RPBE ΔSCF on r2SCAN+rVV10 geometries run on Ru(0001), with a full layer of H in fcc hollows, Si atom (bonded to H and N, and to 3 Ru of the surface) of intact adsorbed SiH3(NEt2), coverage 0.99 per nm² (remark: not checked against measurements) finished: core-level Si 2p3/2 binding-energy shift (relative to Si bonded to 3 H and N in gaseous SiH3(NEt2), after adding the adsorbate-free surface's work function) = -1.26 eV
HSE06 ΔSCF on r2SCAN+rVV10 geometries run on fluorinated ZnO(10-10) surface of wurtzite, 11.9 F per nm², Si atom (bonded to 2 N and 2 C) of intact adsorbed SiMe2(NMe2)2, 0.75 nm⁻² coverage (remark: not checked against measurements; the surface is metastable, as it has a lower form; a bond of the surface opens) finished: silicon 2p3/2 binding energy minus that of silicon bonded to 2 nitrogen and 2 carbon atoms in gaseous SiMe2(NMe2)2 = 1.86 eV